Computed values

formula & symmetry & case & method & valence band maximum below the vacuum level [eV] \\
\hline
Ag$_{2}$HgSiTe$_{4}$ & I-42m & (112) face, terminated by 2 Te over Te, from the bulk band edges & r²SCAN+rVV10 & 5.24 \\